Calculations on a complex of a Cl-on-Se substitution and a Ta-on-W substitution in 2H-WSe2 (2H, expt. lattice constants, q = 0, Cs defect symmetry) with PBEsol yield an average Cl–W bond length over 2 bonds to the defect Cl of 2.448 Å.